Task: estimate the DFT (r2SCAN) result for Mg2Rh5PtB2 in No. 127.
Answer: Re εr at 633 nm wavelength -3.7 and Im(ε) at 633 nm 23

Task: estimate the DFT (r2SCAN) result for Sc8CN3S3 in No. 166.
Answer: Re εr at 633 nm wavelength 3.4 and Im(ε) at 633 nm 4.6

Task: estimate the DFT (r2SCAN) result for V5Ru6Pt in Immm.
Answer: Re εr at 633 nm wavelength 8.7 and Im(ε) at 633 nm 48

Task: estimate the DFT (r2SCAN) result for Y2ZrIr2In3 in Amm2.
Answer: Re εr at 633 nm wavelength -1.8 and Im(ε) at 633 nm 21

Q: What does DFT (r2SCAN) give for ZrNiRhCu in No. 47?
A: The Re εr at 633 nm wavelength is 15 and the Im(ε) at 633 nm is 47.

Q: What does DFT (r2SCAN) give for Ca2LaSn in No. 123?
A: The Re εr at 633 nm wavelength is 2.4 and the Im(ε) at 633 nm is 15.

Q: What does r2SCAN+rVV10 give for CoPdSe4 in P2/m?
A: The Re εr at 633 nm wavelength is 1.2 and the Im(ε) at 633 nm is 24.

Q: What does DFT (r2SCAN) give for Y2CoAl in No. 123?
A: The Re εr at 633 nm wavelength is 7.7 and the Im(ε) at 633 nm is 21.

Task: estimate the DFT (r2SCAN) result for Hf3TiPt2N in No. 71.
Answer: Re εr at 633 nm wavelength 2.0 and Im(ε) at 633 nm 20

Q: What does DFT (r2SCAN) give for LaMnPt2 in No. 166?
A: The Re εr at 633 nm wavelength is 0.35 and the Im(ε) at 633 nm is 18.

Q: What does DFT (r2SCAN) give for Ca3IrN3 in No. 176?
A: The Re εr at 633 nm wavelength is 4.8 and the Im(ε) at 633 nm is 3.3.

Q: What does DFT (r2SCAN) give for YCuAg in No. 14?
A: The Re εr at 633 nm wavelength is -9.3 and the Im(ε) at 633 nm is 14.

Q: What does DFT (r2SCAN) give for Ag3Au4Ge in No. 139?
A: The Re εr at 633 nm wavelength is -15 and the Im(ε) at 633 nm is 16.

Task: estimate the r2SCAN+rVV10 result for Sr3CaY3Se8 in No. 166.
Answer: Re εr at 633 nm wavelength 4.7 and Im(ε) at 633 nm 0.16

Q: What does DFT (r2SCAN) give for YMgAu2Ga2 in No. 164?
A: The Re εr at 633 nm wavelength is -3.8 and the Im(ε) at 633 nm is 8.4.

Task: estimate the DFT (r2SCAN) result for SrPtAuAl2 in No. 129.
Answer: Re εr at 633 nm wavelength -14 and Im(ε) at 633 nm 13